Computed values

The S-Si pair (S_As–Si_Ga) in gallium arsenide (charge 0, C3v symmetry, local vibrational mode: the 2nd highest of 3, shared by the defect's S and Si, 2-fold degenerate) was studied in r²SCAN, where its share of the mode's kinetic energy (on the defect's Si) equals 0.50, its share of the mode's kinetic energy (on the defect's S) equals 0.18, its share of the mode's kinetic energy (on an As 2.44 Å from the defect's Si, the highest in share of 3 such) equals 0.08, its share of the mode's kinetic energy (on an As 2.44 Å from the defect's Si, the 2nd highest in share of 3 such) equals 0.08 and its share of the mode's kinetic energy (on an As 2.44 Å from the defect's Si, the 3rd highest in share of 3 such) equals 0.08. The Mg-F pair (Mg_Si–Fᵢ) in 4H-silicon carbide (4H polytype, charge -1, C1 but nearly Cs symmetry, local vibrational mode: the 3rd highest of 6 found about its light atoms, mostly of atoms other than the defect's F and Mg) was studied in r²SCAN (remark: the structure changed as it relaxed; further local modes may be missing; may lie within the host's longitudinal optical band), where its share of the mode's kinetic energy (on a C 2.03 Å from the defect's Mg, the higher in share of 2 such) equals 0.35 and its share of the mode's kinetic energy (on a C 2.03 Å from the defect's Mg, the lower in share of 2 such) equals 0.27. Within r²SCAN, the N-vacancy pair (N_O–V_Al) in rhombohedral lanthanum aluminate (charge +2, C1 symmetry, local vibrational mode: the 2nd highest of 3 found about its light atoms, an asymmetric O-N-O stretch) is found to have a share of the mode's kinetic energy (on the defect's N) of 0.62, a share of the mode's kinetic energy (on an O 1.27 Å from the defect's N) of 0.26, a share of the mode's kinetic energy (on an O 1.26 Å from the defect's N) of 0.11 and an angle of the motion from the c axis (for the defect's N) of 32 degrees. Within r²SCAN, the Si-vacancy pair (Si_In–V_P) in indium phosphide (charge +1, Cs symmetry, local vibrational mode: the 5th highest of 5, in a phonon gap) is found to have a share of the mode's kinetic energy (on a P 2.29 Å from the defect's Si, the 3rd highest in share of 3 such) of 0.02 and an angle of the motion from a ⟨111⟩ direction (for the defect's Si) of 1 degrees. Within r²SCAN, the B-In pair (B_Ga–In_Ga) in gallium nitride (charge 0, C1 symmetry, local vibrational mode: the 6th highest of 7 found about its light atoms, in a phonon gap) (remark: the defect has a further local mode, which wasn't calculated) is found to have a share of the mode's kinetic energy (on the defect's B) of 0.24, a share of the mode's kinetic energy (on an N 1.68 Å from the defect's B) of 0.19, a share of the mode's kinetic energy (on an N 1.64 Å from the defect's B) of 0.17, a share of the mode's kinetic energy (on an N 1.62 Å from the defect's B) of 0.12, a share of the mode's kinetic energy (on an N 1.69 Å from the defect's B) of 0.09 and an angle of the motion from the c axis (for the defect's B) of 81 degrees. The Re-H pair (Re_Mo–Hᵢ) in 2H-molybdenum disulfide (2H polytype, at the measured lattice, charge 0, Cs symmetry, local vibrational mode: the 2nd highest of 3, a bend or wag of H across its bond to S) was studied in r²SCAN, where its share of the mode's kinetic energy (on the defect's H) equals 0.98 and its angle of the motion from the c axis (for the defect's H) equals 35 degrees. Within r²SCAN, the N-H pair (N_P–Hᵢ) in gallium phosphide (charge +1, C3v symmetry, local vibrational mode: the highest of 4, mainly a stretch of N-H) is found to have a share of the mode's kinetic energy (on the defect's H) of 0.94, a share of the mode's kinetic energy (on the defect's N) of 0.06 and an angle of the motion from a ⟨111⟩ direction (for the defect's H) of 0 degrees. The B-C pair (B_C–Cᵢ) in cubic diamond (carbon) (charge 0, C1 but nearly Cs symmetry, local vibrational mode: the highest of 2, mainly a stretch of C-C) was studied in r²SCAN, where its share of the mode's kinetic energy (on the defect's C) equals 0.57, its share of the mode's kinetic energy (on a C 1.25 Å from the defect's C) equals 0.37, its share of the mode's kinetic energy (on a C 1.35 Å from the defect's C) equals 0.05 and its angle of the motion from a ⟨111⟩ direction (for the defect's C) equals 21 degrees. The B-vacancy pair (B_Ge–V_Si) in zinc-blende Si₀.₅Ge₀.₅ (an ordered alloy, charge -1, C3v symmetry, local vibrational mode: the highest of 3, 2-fold degenerate) was studied in r²SCAN (remark: the ground state's spin is unsure; another spin is lower in r2SCAN), where its share of the mode's kinetic energy (on the defect's B) equals 0.80, its share of the mode's kinetic energy (on a Si 2.03 Å from the defect's B, the highest in share of 3 such) equals 0.07, its share of the mode's kinetic energy (on a Si 2.03 Å from the defect's B, the 2nd highest in share of 3 such) equals 0.07 and its share of the mode's kinetic energy (on a Si 2.03 Å from the defect's B, the 3rd highest in share of 3 such) equals 0.07. Within r²SCAN, the O-Y pair (O_F–Y_Ca) in calcium fluoride in Fm3̄m, no. 225 (charge +1, Cs symmetry, local vibrational mode: the only one) (remark: may lie within the host's longitudinal optical band) is found to have a share of the mode's kinetic energy (on the defect's O) of 0.26, a share of the mode's kinetic energy (on an F 2.68 Å from the defect's O) of 0.10, a share of the mode's kinetic energy (on an F 2.51 Å from the defect's O) of 0.09, a share of the mode's kinetic energy (on an F 2.69 Å from the defect's O) of 0.09, a share of the mode's kinetic energy (on a nearby F, the highest in share of 4 such) of 0.08 and a share of the mode's kinetic energy (on a nearby F, the 2nd highest in share of 4 such) of 0.07. Within r²SCAN, C on As's site next to C on As's site in cubic BAs in F-43m (charge 0, Cs symmetry, local vibrational mode: the 6th highest of 12 found about its light atoms, in a phonon gap) (remark: the structure may be metastable in r2SCAN; further local modes may be missing) is found to have a share of the mode's kinetic energy (on a B 1.59 Å from the defect's C) of 0.43, a share of the mode's kinetic energy (on the defect's C with the shorter distance to its nearest B) of 0.15, a share of the mode's kinetic energy (on a B 1.81 Å from the defect's C) of 0.10, a share of the mode's kinetic energy (on a B 1.73 Å from the defect's C, the higher in share of 2 such) of 0.07, a share of the mode's kinetic energy (on a B 1.73 Å from the defect's C, the lower in share of 2 such) of 0.07 and a share of the mode's kinetic energy (on a B 1.63 Å from the defect's C) of 0.07. Within r²SCAN, the Si-Ta pair (Si_Hf–Ta_Hf) in monoclinic hafnium oxide in P2₁/c, no. 14 (charge 0, C1 symmetry, local vibrational mode: the 2nd highest of 2, mainly a stretch of O-Si) (remark: may lie within the host's longitudinal optical band) is found to have a share of the mode's kinetic energy (on an O 1.67 Å from the defect's Si) of 0.62 and a share of the mode's kinetic energy (on the defect's Si) of 0.20. The C-Sn pair (C_Ge–Sn_Ge) in germanium (at the measured lattice, charge 0, C3v symmetry, local vibrational mode: the 2nd highest of 2) was studied in r²SCAN, where its share of the mode's kinetic energy (on the defect's C) equals 0.95, its share of the mode's kinetic energy (on a Sn 2.28 Å from the defect's C) equals 0.02 and its angle of the motion from a ⟨111⟩ direction (for the defect's C) equals 2 degrees. The N-Si pair (N_O–Si_Y) in cubic yttrium oxide in Ia3̄, no. 206 (charge -2, C1 symmetry, local vibrational mode: the highest of 3, mainly a stretch of Si-N) was studied in r²SCAN, where its share of the mode's kinetic energy (on the defect's N) equals 0.69, its share of the mode's kinetic energy (on the defect's Si) equals 0.28 and its angle of the motion from a ⟨100⟩ direction (for the defect's N) equals 14 degrees. Al on Sc's site next to N on O's site in cubic Sc2O3 in Ia-3 (charge +4, C1 symmetry, local vibrational mode: the 6th highest of 6 found about its light atoms) was studied in r²SCAN (remark: may lie within the host's longitudinal optical band), where its share of the mode's kinetic energy (on an O 1.33 Å from the defect's N, the higher in share of 2 such) equals 0.17, its share of the mode's kinetic energy (on an O 1.33 Å from the defect's N, the lower in share of 2 such) equals 0.16, its share of the mode's kinetic energy (on the defect's N) equals 0.10, its share of the mode's kinetic energy (on a nearby O) equals 0.10 and its share of the mode's kinetic energy (on the defect's Al) equals 0.09. Within r²SCAN, the B-vacancy pair (B_Al–V_N) in aluminum nitride (charge -1, C1 symmetry, local vibrational mode: the only one, mostly of atoms other than the defect's B, in a phonon gap) is found to have a share of the mode's kinetic energy (on an N 1.54 Å from the defect's B, the higher in share of 2 such) of 0.32, a share of the mode's kinetic energy (on the defect's B) of 0.10, a share of the mode's kinetic energy (on an N 1.54 Å from the defect's B, the lower in share of 2 such) of 0.07, a share of the mode's kinetic energy (on an Al 2.38 Å from the defect's B) of 0.06 and a share of the mode's kinetic energy (on an Al 2.31 Å from the defect's B) of 0.02. Within r²SCAN, the Te-H pair (Te_As–Hᵢ) in aluminum arsenide (charge 0, C3v symmetry, local vibrational mode: the highest of 2, mainly a stretch of Al-H) is found to have a share of the mode's kinetic energy (on the defect's H) of 0.98, a share of the mode's kinetic energy (on an Al 1.67 Å from the defect's H) of 0.02 and an angle of the motion from a ⟨111⟩ direction (for the defect's H) of 0 degrees.